First-principles data

ZnP3O9 [Cc] by DFT-r2SCAN -> average on-site harmonic force constant for zinc 123 N/m, average on-site harmonic force constant for phosphorus 834 N/m, average on-site harmonic force constant for oxygen 359 N/m
orthorhombic SnClF (tin(II) chloride fluoride) [Pnma] by r2SCAN+rVV10 -> average on-site harmonic force constant for tin 105 N/m, average on-site harmonic force constant for chlorine 53 N/m, average on-site harmonic force constant for fluorine 72 N/m
monoclinic BaSiS₃ [C2/c] by r2SCAN+rVV10 -> average on-site harmonic force constant for barium 64 N/m, average on-site harmonic force constant for silicon 311 N/m, average on-site harmonic force constant for sulfur 142 N/m
orthorhombic Cu₂SiSe₂S [Cmc2₁] by DFT-r2SCAN -> average on-site harmonic force constant for copper 67 N/m, average on-site harmonic force constant for silicon 222 N/m, average on-site harmonic force constant for selenium 159 N/m, average on-site harmonic force constant for sulfur 155 N/m
monoclinic Mg₄MnO₅ [C2/m] by r2SCAN+U -> average on-site harmonic force constant for magnesium 179 N/m, average on-site harmonic force constant for manganese 167 N/m, average on-site harmonic force constant for oxygen 182 N/m
hexagonal Ca₃C₃Se [P6̄m2] by DFT-r2SCAN -> average on-site harmonic force constant for calcium 99 N/m, average on-site harmonic force constant for carbon 432 N/m, average on-site harmonic force constant for selenium 85 N/m
tetragonal Cu₂MoSe₄ [I4̄2m] by r2SCAN+rVV10 -> average on-site harmonic force constant for copper 103 N/m, average on-site harmonic force constant for molybdenum 405 N/m, average on-site harmonic force constant for selenium 151 N/m
monoclinic La₂ZnTiO₆ (lanthanum zinc titanate) [P2₁/c] by DFT-r2SCAN -> average on-site harmonic force constant for lanthanum 178 N/m, average on-site harmonic force constant for zinc 135 N/m, average on-site harmonic force constant for titanium 329 N/m, average on-site harmonic force constant for oxygen 159 N/m
trigonal BaSiTeO₆ [P312] by DFT-r2SCAN -> average on-site harmonic force constant for barium 95 N/m, average on-site harmonic force constant for silicon 445 N/m, average on-site harmonic force constant for tellurium 805 N/m, average on-site harmonic force constant for oxygen 271 N/m
monoclinic YBS₃ [P2₁/c] by DFT-r2SCAN -> average on-site harmonic force constant for yttrium 109 N/m, average on-site harmonic force constant for boron 295 N/m, average on-site harmonic force constant for sulfur 171 N/m
orthorhombic MnSe₂O₅ [Pbcn] by r2SCAN+U -> average on-site harmonic force constant for manganese 131 N/m, average on-site harmonic force constant for selenium 508 N/m, average on-site harmonic force constant for oxygen 217 N/m
monoclinic Ba₂BiSbO₆ by DFT-r2SCAN -> average on-site harmonic force constant for barium 88 N/m, average on-site harmonic force constant for bismuth 192 N/m, average on-site harmonic force constant for antimony 531 N/m, average on-site harmonic force constant for oxygen 139 N/m
monoclinic Bi₅Fe₂O₁₂ [C2/m] by r2SCAN+U -> average on-site harmonic force constant for bismuth 197 N/m, average on-site harmonic force constant for iron 224 N/m, average on-site harmonic force constant for oxygen 124 N/m
orthorhombic Ca₃GaAs₃ [Pnma] by DFT-r2SCAN -> average on-site harmonic force constant for calcium 73 N/m, average on-site harmonic force constant for gallium 114 N/m, average on-site harmonic force constant for arsenic 101 N/m
cubic Pt₇Cu [Fm3̄m] by DFT-r2SCAN -> average on-site harmonic force constant for platinum 189 N/m, average on-site harmonic force constant for copper 82 N/m
triclinic Ca₂LaRuO₆ [P1̄] by DFT-r2SCAN -> average on-site harmonic force constant for calcium 139 N/m, average on-site harmonic force constant for lanthanum 178 N/m, average on-site harmonic force constant for ruthenium 554 N/m, average on-site harmonic force constant for oxygen 170 N/m
Mg6HfO8 [Fm-3m] by DFT-r2SCAN -> average on-site harmonic force constant for magnesium 159 N/m, average on-site harmonic force constant for hafnium 506 N/m, average on-site harmonic force constant for oxygen 196 N/m
rhombohedral CaBi₂FeO₆ [R3] by r2SCAN+U -> average on-site harmonic force constant for calcium 153 N/m, average on-site harmonic force constant for bismuth 192 N/m, average on-site harmonic force constant for iron 206 N/m, average on-site harmonic force constant for oxygen 126 N/m
RbUO2(NO3)3 [R-3c] by DFT-r2SCAN -> average on-site harmonic force constant for rubidium 24 N/m, average on-site harmonic force constant for uranium 806 N/m, average on-site harmonic force constant for nitrogen 937 N/m, average on-site harmonic force constant for oxygen 363 N/m
antifluorite sodium sulphide by DFT-r2SCAN -> average on-site harmonic force constant for sodium 42 N/m, average on-site harmonic force constant for sulfur 72 N/m
K2CdSb(SH)S3 [P-1] by r2SCAN+rVV10 -> average on-site harmonic force constant for potassium 27 N/m, average on-site harmonic force constant for cadmium 101 N/m, average on-site harmonic force constant for antimony 186 N/m, average on-site harmonic force constant for hydrogen 139 N/m, average on-site harmonic force constant for sulfur 124 N/m
orthorhombic Na₂CaVO(PO₄)₂ [Pnma] by r2SCAN+U -> average on-site harmonic force constant for sodium 64 N/m, average on-site harmonic force constant for calcium 116 N/m, average on-site harmonic force constant for vanadium 474 N/m, average on-site harmonic force constant for phosphorus 1011 N/m, average on-site harmonic force constant for oxygen 331 N/m
orthorhombic Cs₂AgTaS₄ [Fddd] by r2SCAN+rVV10 -> average on-site harmonic force constant for cesium 27 N/m, average on-site harmonic force constant for silver 66 N/m, average on-site harmonic force constant for tantalum 443 N/m, average on-site harmonic force constant for sulfur 134 N/m
BaHg2O2Cl2 [P4/mbm] by DFT-r2SCAN -> average on-site harmonic force constant for barium 72 N/m, average on-site harmonic force constant for mercury 187 N/m, average on-site harmonic force constant for oxygen 166 N/m, average on-site harmonic force constant for chlorine 38 N/m